DFT results

r2SCAN+rVV10 predicts that SnIn2CdP4 [P-42m] has a formation energy per atom of -0.24 eV per atom.
DFT-r2SCAN gives ZnV3B8 [P6/mmm] a mass per unit volume of 5.15 g cm⁻³, a cohesive energy E_c of 5.90 eV per atom and a density of states at the Fermi level of 0.312 per eV per atom.
DFT-PBEsol predicts that SnScBa4Sb2O12 [R-3m] has a K_0 of 146 GPa.
DFT-r2SCAN gives the AlTiOs2(001) surface [P4/mmm] a surface energy γ of 2.87 J/m2.
DFT-HSE06 gives GaGe2P [I-42d] (carriers: electrons) a HSE06 conduction-band effective mass in the light-mass direction of 0.18 m_0, a HSE06 conduction-band effective mass in the heavy-mass direction of 0.24 m_0, an assured HSE06 electron DOS effective mass of 0.49 m_0, an electron complexity factor (HSE06) of 3.6, an assured Fermi surface complexity factor for electrons from HSE06 of 3.6 and a minimum vertical separation between the two lowest conduction bands near the CBM (HSE06) of 0.01 eV.
DFT-r2SCAN gives Ta5Ti3 [P-4m2] a shear modulus G of 35 GPa and a Young's modulus E of 98 GPa.
DFT-r2SCAN gives Mg4B6O13 [I-43m] a volume per atom of 9.1 Å3/atom.
DFT-r2SCAN gives FeCoNi2 [Pmmn] a K_0 of 212 GPa.
DFT-r2SCAN predicts that Cr4Ti5GeO18 [P1] (remark: without LO-TO splitting) has a maximum zone-center phonon frequency (no LO-TO splitting) of 792 cm^-1.
HSE06+D3 gives Ca2TeBrCl [R3m] a formation energy per atom of -2.23 eV per atom.
an independent-particle absorption spectrum (r2SCAN+rVV10, shifted to HSE06's gap) predicts that Ca5Na2Si4S8 [P-3m1] has a calculated blueshift of the optical absorption onset from the electronic band gap of 0.00 eV, a birefringence at a wavelength of 589 nm of 0.119 and a 589 nm refractive index of 2.53.
DFT-r2SCAN gives AlTi2C2 [P-6m2] a volume per atom of 11.8 Å3/atom.
r2SCAN+rVV10 predicts that Ta2Si2P5 [R3m] has a K_0 of 61 GPa.
r2SCAN+U predicts that Ti2O3 [Ibca] has a maximum on-site magnetic moment of 0.74 μB, a magnetisation μ_0M of 0.42 T and an E(lowest non-FM order) − E(FM) of 7 meV per magnetic atom.
DFT-HSE06 predicts that ordered InI0.5Cl0.5 [I-4m2] (carriers: electrons) has a minimum direct CB1–CB2 splitting near the CBM (HSE06, up to 5 eV) of 0.95 eV.
DFT-r2SCAN predicts that Hf3Ta4Mo4Re [R3m] has an energy relative to the most stable decomposition products of 65 meV per atom and a density of states at the Fermi level of 0.40 per eV per atom.
In experiments on InTiZrC (P63/mmc), the bulk modulus is 131 GPa (anvil cell compression). DFT-PBEsol predicts that InTiZrC [P6_3mc] has a K_0 of 132 GPa.
DFT-HSE06 predicts that BeRb2I4 [P2_1/m] has a calculated minimum direct band gap of 4.86 eV and a calculated band-gap energy (incl. SOC) of 4.60 eV.
Boltzmann equation in r2SCAN+U predicts that CmVO4 [I4_1/amd] (remark: without scattering by spins) has a lattice thermal conductivity anisotropy κ_max/κ_min at 300 K (r2SCAN+U, BTE) of 1.20, a lattice thermal conductivity along the least conductive direction at 300 K (BTE, r2SCAN+U) of 7.35 W/m-K and a mean phonon thermal conductivity κ_ph at 300 K calculated using r2SCAN with a Hubbard U correction of 7.84 W/m-K.
DFT-HSE06 predicts that Sn6TlZn7K3Sb10 [R3c] has a calculated minimum direct band gap of 0.85 eV, a mass per unit volume of 5.41 g cm⁻³ and an energy relative to the most stable decomposition products of 35 meV per atom.
r2SCAN+rVV10 predicts that VTeOF7 [Cm] has a magnetic moment of 0.00 μ_B/atom.
HSE06+D3 predicts that PbS [Pnma] (remark: with a line 81% as strong at 125 cm⁻¹) has a position of the strongest IR peak (HSE06) of 99 cm^-1.
r2SCAN+rVV10 gives CuAgB2S4 [I-4] a magnetic moment of 0.00 μ_B/atom.
r2SCAN, from the optical spectrum predicts that CdRhBa2 [P2_1/m] has a plasma frequency of the conduction electrons of 2.73 eV.
r2SCAN+rVV10 gives Sb2Te2Se [P-3m1] (temperature: 300) a lattice thermal conductivity along the most conductive direction at 300 K (dispersion-corrected r2SCAN) of 2.7 W/m-K, an isotopically pure average lattice thermal conductivity at 300 K (r2SCAN, BTE) of 2.04 W/m-K, a proportion of heat-carrying phonon scattering due to four-phonon interactions in an r2SCAN BTE calculation at 300 K of 9.2 %, a cutoff MFP giving half of the total lattice thermal conductivity at 300 K by the BTE with the r2SCAN meta-GGA of 25.4 nm, a phononic thermal conductivity κ_ph parallel to the crystallographic a axis at 300 K from the BTE at the r2SCAN level of 2.73 W/m-K and a κ_lat,b (300 K, BTE, r2SCAN) of 2.73 W/m-K.
DFT-HSE06 gives HfEr2S5 [C2/m] (remark: 4f levels left out) a calculated band gap of 2.15 eV.
r2SCAN, Reuss's bound at 300 K predicts that Zn2Ni [Cmmm] has a bulk modulus in the Reuss approximation at T = 300 K from the r2SCAN meta-GGA of 132.6 GPa.
DFT-r2SCAN predicts that chalcopyrite BeCN2 has a mass per unit volume of 3.34 g cm⁻³, an energy relative to the most stable decomposition products of 130 meV per atom and a cohesive energy E_c of 5.71 eV per atom.
DFT-r2SCAN gives InNb4Ti2Zr [P4/mmm] a shear modulus G of 43 GPa and a Young's modulus E of 115 GPa.
Boltzmann equation in PET-MAD, on a structure that the potential relaxed and DFT didn't predicts that Zn3MgN2I2 [Pbca] (temperature: 300) has a mean lattice thermal conductivity κ_L at 300 K (BTE, machine learning potential) of 0.93 W/m-K, a lattice thermal conductivity along the most conductive direction at 300 K from the Boltzmann transport equation with a machine-learned potential of 1.27 W/m-K, a κ_L along the lowest-κ direction at 300 K (MLIP, BTE) of 0.67 W/m-K, a ratio of κ_L along the most conductive direction to that along the least conductive at 300 K (Boltzmann transport, ML interatomic potential) of 1.89, a directionally averaged lattice thermal conductivity κ_L of the isotopically pure crystal at 300 K from the phonon BTE with an ML potential of 0.96 W/m-K and an avg. phonon linewidth/frequency (300 K, BTE, ML potential) of 6.33 %.
Meep, on r2SCAN with the gap of HSE06 gives cubic antiperovskite Mg3PN a WGP ER (λ = 193 nm) of 25.4 dB and a pass-axis transmittance of the wire grid at 193 nm of 33 %.
DFT-r2SCAN predicts that ScSbO3 [Pnma] has a magnetic moment of 0.00 μ_B/atom.